DFT results

bare (111)-oriented copper surface, surface Cu atom (bonded to 9 Cu, and to O of the adsorbate; 0.1 Å above the adsorbate-free surface's top heavy atom) beside intact adsorbed MeSO3H, surface coverage 1.14 nm⁻²; RPBE ΔSCF on r²SCAN+rVV10 geometries (remark: its lab check passed, but had no case like this); Cu 2p3/2 core-electron binding energy (CEBE) from EF on a scale anchored to one measured line 932.42 eV; EB(Cu 2p3/2) − EB(substrate Cu 2p3/2) -0.39 eV